{"formula": "TaPd2Cu", "sg": "I4/mmm", "xc": "SCAN+rVV10", "E_f [eV atom⁻¹]": -0.35}
{"formula": "Te2SbAsCl2", "sg": "Cm", "xc": "PET-MAD-S 1.6+D3(BJ) (machine-learned potential)", "volume per atom [Å³/atom]": 29.5}
{"formula": "uranium(IV) oxysulfide", "sg": "P4/nmm", "lab value": "ordered moment = 2 μB (PbFCl type, for U)", "xc": "DFT-r2SCAN", "largest on-site spin moment [Bohr magnetons]": 2.007}
{"formula": "Ta3B2", "sg": "P4/mbm", "case": "-3% (110) biaxial strain", "xc": "MACE-MPA-0 (machine-learned potential)", "strain energy per atom [meV per atom]": 45.85, "mean in-plane normal stress in the tension-positive convention [GPa]": -19.86}